Ba3Hg2 in #127 | r²SCAN | formation energy per atom -0.45 eV atom⁻¹
Mn3SeS2 in P63/mmc | r2SCAN+rVV10 | formation energy per atom -1.03 eV atom⁻¹
LiMgPtP in F-43m | r²SCAN | formation energy per atom -0.61 eV atom⁻¹
XeCl2 in I4/mmm | r2SCAN+D3 | formation energy per atom -0.12 eV atom⁻¹
Na2SiN2 in Ibam | r²SCAN | formation energy per atom -0.75 eV atom⁻¹
ScIBr in P-1 | r2SCAN+rVV10 | formation energy per atom -1.53 eV atom⁻¹
GaMo3Te3 in P63/m | r²SCAN | formation energy per atom -0.22 eV atom⁻¹
Hg3AsSe4Br in P63mc | HSE06+D3 | formation energy per atom -0.31 eV atom⁻¹
Wadsley–Roth Nb9O21(PO4) in #82 | r²SCAN | formation energy per atom -2.86 eV atom⁻¹
Li18Cu5Cl15 in #38 | optB86b-vdW | formation energy per atom -1.57 eV atom⁻¹
CaCN2 in #140 | r²SCAN | formation energy per atom -0.93 eV atom⁻¹ [experiment: CaCN2 (R-3m): formation enthalpy -84 kcal/mol (298 K)]
Li2RuP2 in #127 | r²SCAN | formation energy per atom -0.71 eV atom⁻¹